HSE06 band edges on the r2SCAN+rVV10 line-up predicts that tetragonal (P4mm) PbZr₀.₅Ti₀.₅O₃(001) sandwiched between short-circuited Pt(001) electrodes (16 cation planes thick, ending in (Zr,Ti)O2 below and PbO above, ordered alloy, fcc Pt strained to fit the film, abrupt single-domain model, polarized toward the top interface) (remark: this method missed its lab check) has an E_C − E_F at the interface that the polarisation points away from of 1.74 eV, a conduction-band offset from the electrode Fermi level (P toward the interface) of 1.50 eV, a hole barrier Φ_h at the interface with negative bound polarization charge of 1.80 eV and a p-type SBH (polarization into the interface) of 2.03 eV.
RPBE on r2SCAN+rVV10 geometries gives the short-circuited TaC(111)/wz-Ga₀.₆₇Sc₀.₃₃N(0001)/TaC(111) heterostructure with each electrode terminated by its C plane (8 cation planes in the film, cation-ordered with zigzag chains of the minority species, lattice mismatch taken up by straining the rock-salt TaC, sharp-interface monodomain model) (remark: the same calculation in HSE06 missed its lab check) an E_C − E_F at the interface that the polarisation points away from of 1.70 eV, a conduction-band offset from the electrode Fermi level (P toward the interface) of 2.00 eV, a hole barrier Φ_h at the interface with negative bound polarization charge of 1.50 eV and a p-type SBH (polarization into the interface) of 1.20 eV.
PBEsol with a finer k-mesh on r2SCAN+rVV10 geometries gives a short-circuited Ru(0001)/ZrO₂(111)/Ru(0001) capacitor with a polar Pca2_1 film (6 cation planes thick, hcp Ru strained to fit the film, abrupt single-domain model, polarization counted from cubic fluorite, with 1/2 O removed and 1/2 F added for each outermost cation at its top interface, polarized away from the top interface) (remark: the same calculation in HSE06 missed its lab check) an E_C − E_F at the interface that the polarisation points away from of 1.17 eV, a conduction-band offset from the electrode Fermi level (P toward the interface) of 1.59 eV, a hole barrier Φ_h at the interface with negative bound polarization charge of 2.64 eV and a p-type SBH (polarization into the interface) of 2.22 eV.
LDA on r2SCAN+rVV10 geometries predicts that tetragonal (P4mm) PbZr₀.₅Ti₀.₅O₃(001) sandwiched between short-circuited Ni(001) electrodes (16 cation planes thick, ending in (Zr,Ti)O2 below and PbO above, ordered alloy, fcc Ni strained to fit the film, single domain, polarized away from the top interface) (remark: the same calculation in HSE06 missed its lab check; an interface reacted; carriers spilled into the film in r2SCAN+rVV10, so barriers and fields reflect a pinned band edge, not the interface) has an E_C − E_F at the interface that the polarisation points away from of 0.94 eV, a conduction-band offset from the electrode Fermi level (P toward the interface) of -0.22 eV, a hole barrier Φ_h at the interface with negative bound polarization charge of 1.41 eV and a p-type SBH (polarization into the interface) of 2.57 eV.
r2SCAN+rVV10 predicts that a short-circuited TiN(111)/ZrO₂(001)/TiN(111) capacitor with a polar Pca2_1 film and Ti-terminated electrodes (8 cation planes thick, rock-salt TiN strained to fit the film, abrupt single-domain model, polarization counted from cubic fluorite, with 1/2 O removed and 1/2 F added for each outermost cation at its top interface, polarized toward the top interface) (remark: the same calculation in HSE06 missed its lab check) has an E_C − E_F at the interface that the polarisation points away from of 0.87 eV, a conduction-band offset from the electrode Fermi level (P toward the interface) of 0.68 eV, a hole barrier Φ_h at the interface with negative bound polarization charge of 3.56 eV and a p-type SBH (polarization into the interface) of 3.76 eV.
TASK on r2SCAN+rVV10 geometries predicts that a short-circuited Mo(110)/Hf₀.₅Zr₀.₅O₂(001)/Mo(110) capacitor with a polar Pca2_1 film (8 cation planes, ordered alloy, bcc Mo strained to fit the film, single-domain abrupt model, P vs cubic fluorite, top-interface electrode layer of Pt instead of Mo, P↑ toward the top) (remark: the same calculation in HSE06 missed its lab check; an electrode reconstructed) has an E_C − E_F at the interface that the polarisation points away from of 2.19 eV, a conduction-band offset from the electrode Fermi level (P toward the interface) of 3.67 eV, a hole barrier Φ_h at the interface with negative bound polarization charge of 3.20 eV and a p-type SBH (polarization into the interface) of 1.72 eV.
r2SCAN+rVV10 gives tetragonal P4mm PbTiO₃ (001) grown on a SrO-terminated SrRuO₃(001) bottom electrode and capped with an Al(001) top electrode, in short circuit (17 cation planes ending in TiO₂, cubic perovskite SrRuO₃ and fcc Al electrodes coherently matched to the film, abrupt single-domain model, P pointing from the top interface toward the bottom) (remark: the same calculation in HSE06 missed its lab check; an electrode reconstructed; carriers spilled into the film in r2SCAN+rVV10, so barriers and fields reflect a pinned band edge, not the interface) an E_C − E_F at the interface that the polarisation points away from of -0.11 eV, a conduction-band offset from the electrode Fermi level (P toward the interface) of -0.16 eV, a hole barrier Φ_h at the interface with negative bound polarization charge of 2.11 eV and a p-type SBH (polarization into the interface) of 2.16 eV.
PBEsol on r2SCAN+rVV10 geometries predicts that a shorted capacitor of polar (Pca21) Hf0.5Zr0.5O2 (111) between Pt(111) electrodes (6 cation planes thick, ordered alloy, fcc Pt strained to fit the film, abrupt single-domain model, polarization counted from cubic fluorite, with Ta in place of all the outermost cations and 1/2 O added for each outermost cation at its top interface, polarized away from the top interface) (remark: the same calculation in HSE06 missed its lab check; an electrode reconstructed) has an E_C − E_F at the interface that the polarisation points away from of 1.58 eV, a conduction-band offset from the electrode Fermi level (P toward the interface) of 2.06 eV, a hole barrier Φ_h at the interface with negative bound polarization charge of 2.41 eV and a p-type SBH (polarization into the interface) of 1.93 eV.